First-principles data

[GGA-PBEsol] IrRu (space group C2/m, No. 12): avg. distance from Ru to its 12 NNs = 2.685 Å, avg. distance from Ir to its 12 NNs = 2.687 Å